DFT results

Crystal, Space group, Case, Theory, Result
cubic TaC, -, "tantalum-site scandium, 1 of 27 replaced", PET-OMat-S (machine-learned potential), substitution energy -1.03 eV
Rh, Fm-3m, "(001) surface, 13.2 Å film", CHGNet 0.3.0 (machine-learned potential), surface energy 1.78 J/m2